{"formula": "sodium lanthanum tin selenide (Na2La2SnSe5)", "sg": "C2/m, monoclinic", "xc": "r2SCAN+rVV10", "volume [A^3/atom]": 27.8}
{"formula": "Ca3Al2N4", "sg": "C2/c", "xc": "DFT-r2SCAN", "bulk modulus [GPa]": 121}
{"formula": "ordered Rb1.5K0.5NaP", "sg": "P-4m2, tetragonal", "xc": "DD-RSH-CAM with spin-orbit coupling", "calculated band gap [eV]": 1.86}
{"formula": "potassium gold arsenide (K2AuAs)", "sg": "Cmcm, orthorhombic", "xc": "DFT-r2SCAN", "volume [A^3/atom]": 29.5}
{"formula": "Mg3SiS4Br2", "sg": "Pnma, orthorhombic", "xc": "DFT-r2SCAN", "volume [A^3/atom]": 21.7}
{"formula": "CaThN2", "sg": "I41/amd", "xc": "DFT-HSE06", "enthalpy of formation [eV atom⁻¹]": -1.47}
{"formula": "AuCu3-type YTl3", "case": "(100) slab", "xc": "DFT-r2SCAN", "γ_surf [J m-2]": 0.68}
{"formula": "indium aluminum arsenide (In2AlAs3)", "sg": "I-4m2, tetragonal", "xc": "r2SCAN+rVV10", "calculated band gap [eV]": 0.83}
{"formula": "LaHBr", "sg": "R-3m, rhombohedral", "xc": "r2SCAN+rVV10", "enthalpy of formation [eV atom⁻¹]": -1.46}
{"formula": "Rb4OBr2", "sg": "I4/mmm, tetragonal", "xc": "DFT-PBE", "enthalpy of formation [eV atom⁻¹]": -1.41}
{"formula": "NbI4Br", "sg": "I4", "case": "start: r²SCAN", "xc": "G0W0@r2SCAN", "lowest direct Eg^QP (G0W0 from r2SCAN) [eV]": 2.06, "ΔEg (direct minus fundamental, G0W0 from r²SCAN) [eV]": 0.09}
{"formula": "cesium lanthanum aluminum silicide (CsLaAl4Si4)", "sg": "P-3m1, trigonal", "xc": "DFT-r2SCAN", "volume [A^3/atom]": 24.3}